Calculated properties

Cs2O8IBr (space group I-4m2), +0.5% biaxial strain in the (001) plane | PET-OMat-S+D3(BJ) (machine-learned potential) | energy relative to the unstrained cell: 0.100 meV/atom | mean in-plane stress, positive in tension: 0.145 GPa